We ran PBE+D3 on KC(100) (space group Immm, no. 71) (4.7 Å thick layer) (remark: doubtful: it includes the strain energy of another functional's geometry) and found that its γ_surf is 0.37 J/m^2. We ran PET-OMat-S+D3(BJ) (machine-learned potential) on Rb2ScTlCl6 (space group Fm-3m) and found that its atomic volume is 32.9 Å³/atom. When the V_N× defect in NaNCO (space group R3m, no. 160) (32-atom supercell, referenced to the pure elements) is calculated with PBEsol+D3(BJ) (remark: doubtful: it includes the strain energy of another functional's geometry), the E_form is 3.68 eV. When BaCuCoAs₂(100) (space group I4̄m2, no. 119) (8.3 Å thick layer) is calculated with GGA-PBE, the mean NN distance is 2.535 angstrom, the geometric slab thickness excluding atomic radii is 6.806 angstrom and the shortest interatomic distance is 2.271 angstrom. When the (11-20) surface of θ-TaN (space group P-6m2) (10.2 Å film) is calculated with GGA-PBEsol, the work function φ is 4.48 eV. Measurements on TaN (phase not stated) find a work function of 4.3 eV (film, approximate, gate metal). We ran HSE06@PBE on zinc-blende SiC and found that its calculated minimum vertical band gap is 5.749 eV. As measured, SiC (F-43m) has a smallest direct gap of 6.0 eV (3C, 298 K). We ran PET-OMAD-S (machine-learned potential) on the Zr_Ta defect in HfTaNb₂C₄ (space group P4/mmm, no. 123) (1/4 substitution) and found that its ΔE_sub is -0.74 eV. We ran GGA-PBEsol on the V_O× defect (next to 2 Cu) in Na₃Cu₅O₄ (space group Cm, no. 8) (24-atom supercell, referenced to the pure elements) and found that its E_form is 3.85 eV. We ran PBE0@PBE on K₂S₃(100) (space group Cmc2₁, no. 36) (3.6 Å thick layer) and found that its calculated minimum vertical band gap is 3.652 eV. When In₃Al₂AsSb₄ (space group R3m, no. 160) is calculated with PET-OMat-S (machine-learned potential), the elastic tensor component C44 is 19.35 GPa, the VRH Poisson's ratio is 0.284, the empirically predicted hardness HV is 3.224 GPa, the polycrystalline P-wave velocity is 3.800 km/s, the vt (polycrystal) is 2.087 km/s and the Debye temperature from elastic constants is 217.0 K. We ran rVV10 on a 2D slab of MoSeTe (space group P3m1, no. 156) (4-layer slab) (remark: doubtful) and found that its CBM depth below vacuum is 5.19 eV. When ordered ZrS₁.₅Te₀.₅ (space group P3m1, no. 156) (at a (0001) biaxial strain of +3%, indices referred to the ordered structure's axes) is calculated with optB86b-vdW (remark: doubtful: the average over energy may be far from the value at the Fermi level itself, and can even change the other way), the average DOS within approximately ±0.4 eV of the Fermi level is 0.512 states/eV per atom. We ran r²SCAN+D3(BJ)-ATM on a 2D slab of ordered SnS₀.₂₅Se₁.₇₅ (space group Pm, no. 6) (2-layer slab) (remark: doubtful) and found that its ionization potential is 6.36 eV. We ran PET-OMat-S+D3(BJ) (machine-learned potential) on Sc₂O₃(0001) (space group R3̄c, no. 167) (9.6 Å thick layer) and found that its γ_surf is 1.63 J/m^2. When the (001) face of chlorargyrite (AgCl) (5.5 Å thick layer) is calculated with r²SCAN, the calculated minimum vertical band gap is 2.790 eV. Experimentally, bulk AgCl (Fm-3m) has a smallest direct gap of 5.15 eV. When CdHg₅S₆ (space group P31m, no. 157) is calculated with Stillinger-Weber (force field), the vt (polycrystal) is 1.924 km/s and the Debye temperature from elastic constants is 219.3 K.